With HSE06 hybrid DFT, we obtain for near-interface O vacancy in GeO₂/Ge(001) (4.9 Å from interface 2 in a-GeO₂, coordinated by 2 Ge) (remark: one site in one model; this method missed its lab check) a Fermi-contact term A_iso for Ge-73, atom of highest spin density, q = +1 of -747.7 MHz.